Formula & Space group & System & Theory & Result \\
\hline
YPt2Sn & - & (10-10) film, about 12 Å thick, with Au for the outermost Pt & DFT (PBEsol) & average distance from each atom to its closest neighbor 2.762 Å; geometric thickness (center to center of the outermost atoms) 10.45 Å; d$_{NN}$ between a substituted site and the rest of the film 2.775 Å \\
ScRu$_{2}$CoGa$_{4}$(11-20) slab & R-3m & 8.5 Å thin film & r2SCAN meta-GGA & average distance from each atom to its closest neighbor 2.530 Å; slab thickness between the outermost nuclei 7.053 Å; shortest interatomic distance 2.474 Å \\
NbW$_{4}$(110) slab & C2/m & 4.2 Å thin film & r2SCAN meta-GGA & average distance from each atom to its closest neighbor 2.499 Å; slab thickness between the outermost nuclei 2.974 Å; shortest interatomic distance 2.440 Å \\
MgGa2 & P63/mmc & (0001) surface, 3.4 Å film & r2SCAN meta-GGA & average distance from each atom to its closest neighbor 2.621 Å; slab thickness between the outermost nuclei 2.540 Å; shortest interatomic distance 2.540 Å \\
Al$_{2}$MoO$_{6}$(001) slab & P4$_{2}$/mnm & 17.1 Å thin film & HSE06 hybrid DFT & average distance from each atom to its closest neighbor 1.844 Å; slab thickness between the outermost nuclei 15.63 Å; shortest interatomic distance 1.736 Å \\
IrCo$_{7}$(11-20) slab & R-3m & 6.3 Å thin film & DFT (PBEsol) & average distance from each atom to its closest neighbor 2.355 Å; slab thickness between the outermost nuclei 5.143 Å; shortest interatomic distance 2.311 Å \\
CaAuAs & - & film with its surfaces parallel to the (11-20) planes, ca. 11 Å thick, in the ordered crystal's own setting, outermost As sites occupied by Bi & DFT (PBEsol) & average distance from each atom to its closest neighbor 2.713 Å; geometric thickness (center to center of the outermost atoms) 9.980 Å; d$_{NN}$ between a substituted site and the rest of the film 2.686 Å \\
Sc$_{5}$Ru$_{4}$Au(110) slab & P4/mmm & 9.1 Å thin film & r2SCAN meta-GGA & average distance from each atom to its closest neighbor 2.702 Å; slab thickness between the outermost nuclei 7.027 Å; shortest interatomic distance 2.612 Å \\
Sc$_{2}$WBiO$_{8}$(010) slab & Cmmm & 10.3 Å thin film & r2SCAN meta-GGA & average distance from each atom to its closest neighbor 1.985 Å; slab thickness between the outermost nuclei 9.454 Å; shortest interatomic distance 1.814 Å \\
Tl2ZrF6 & P-3m1 & (10-10) surface, 15.8 Å film & HSE06 hybrid DFT & average distance from each atom to its closest neighbor 2.186 Å; slab thickness between the outermost nuclei 14.26 Å; shortest interatomic distance 1.976 Å \\
NiB$_{4}$(11-20) slab & R-3m & 7.2 Å thin film & r2SCAN meta-GGA & average distance from each atom to its closest neighbor 1.725 Å; slab thickness between the outermost nuclei 5.645 Å; shortest interatomic distance 1.619 Å \\
Ta$_{3}$NbMn$_{2}$(110) slab & P4/mmm & 8.7 Å thin film & r2SCAN meta-GGA & average distance from each atom to its closest neighbor 2.581 Å; slab thickness between the outermost nuclei 6.841 Å; shortest interatomic distance 2.457 Å \\
Y$_{5}$InAl$_{4}$(110) slab & P4/mmm & 10.1 Å thin film & r2SCAN meta-GGA & average distance from each atom to its closest neighbor 3.113 Å; slab thickness between the outermost nuclei 8.174 Å; shortest interatomic distance 3.067 Å \\
CdZn$_{4}$O$_{5}$(100) slab & I-4 & 11.0 Å thin film & HSE06 hybrid DFT & average distance from each atom to its closest neighbor 1.954 Å; slab thickness between the outermost nuclei 10.22 Å; shortest interatomic distance 1.869 Å \\
EuRhSi3 & I4mm & (100) surface, 4.2 Å film & DFT (PBEsol) & average distance from each atom to its closest neighbor 2.512 Å; slab thickness between the outermost nuclei 2.299 Å; shortest interatomic distance 2.371 Å \\
SrAgCu(100) slab & I-4m2 & 8.5 Å thin film & r2SCAN meta-GGA & average distance from each atom to its closest neighbor 2.716 Å; slab thickness between the outermost nuclei 6.657 Å; shortest interatomic distance 2.360 Å \\
α-BaCu$_{2}$S$_{2}$(001) slab & - & 5.1 Å thin film & r2SCAN meta-GGA & average distance from each atom to its closest neighbor 2.411 Å; slab thickness between the outermost nuclei 3.627 Å; shortest interatomic distance 2.245 Å \\
Zr$_{3}$Fe(110) slab & P4/mmm & 9.0 Å thin film & DFT (PBEsol) & average distance from each atom to its closest neighbor 2.670 Å; slab thickness between the outermost nuclei 6.713 Å; shortest interatomic distance 2.518 Å \\
Ba$_{2}$N(11-20) slab & R-3m & 3.9 Å thin film & DFT (PBEsol) & average distance from each atom to its closest neighbor 2.486 Å; slab thickness between the outermost nuclei 2.363 Å; shortest interatomic distance 2.486 Å \\
AlBAs$_{2}$(100) slab & P-4m2 & 9.1 Å thin film & r2SCAN meta-GGA & average distance from each atom to its closest neighbor 2.209 Å; slab thickness between the outermost nuclei 8.251 Å; shortest interatomic distance 2.009 Å \\
Pd$_{5}$Ni$_{7}$(100) slab & C2/m & 17.5 Å thin film & r2SCAN meta-GGA & average distance from each atom to its closest neighbor 2.510 Å; slab thickness between the outermost nuclei 16.30 Å; shortest interatomic distance 2.440 Å \\
Ta$_{3}$W$_{2}$Mo(11-20) slab & P3m1 & 4.6 Å thin film & r2SCAN meta-GGA & average distance from each atom to its closest neighbor 2.619 Å; slab thickness between the outermost nuclei 2.340 Å; shortest interatomic distance 2.548 Å \\
Hf$_{2}$ZrMo$_{3}$N$_{6}$(10-10) slab & P-62m & 13.2 Å thin film & r2SCAN meta-GGA & average distance from each atom to its closest neighbor 2.140 Å; slab thickness between the outermost nuclei 11.98 Å; shortest interatomic distance 2.001 Å \\
Ti$_{2}$Ge & - & film with its surfaces parallel to the (10-10) planes, thickness ~12 Å, W replacing the outermost Ti atoms & DFT (PBEsol) & average distance from each atom to its closest neighbor 2.553 Å; geometric thickness (center to center of the outermost atoms) 10.47 Å; d$_{NN}$ between a substituted site and the rest of the film 2.454 Å \\